Calculations on W2Zr2S7Se (P3m1) with r²SCAN (remark: doubtful: it includes the strain energy of another functional's geometry) yield a ΔH$_{f}$ of -1.10 eV atom⁻¹.